## an O vacancy holding two H in amorphous InGaZnO4 (cooled at 270 K/ps), 8 sampled sites that can trap electrons, Fermi level at the conduction band minimum
r2SCAN results
remark: a learned potential made the glass; not checked against measurements
percentage of sites favoring the +2 charge state energetically: 100 %

## α-cristobalite SiO2(101) with single silanols (one OH per surface Si) at 4.9 per nm², reaction O-MoCl4* + H2O + H2O → O-MoCl3(OH)* + HCl + H2O (co-reactant's ligand exchange; following O-H* + MoCl5 → O-MoCl4* + HCl; the grafted Mo is bonded to one O of the surface), 1.63 nm² cell
r2SCAN+rVV10 results
remark: the saddle may be that of another motion
zero-point correction to the activation barrier (from an intermediate): -0.09 eV
zero-point vibrational energy (ZPVE) correction to the TS energy, relative to the separated reactants: 0.07 eV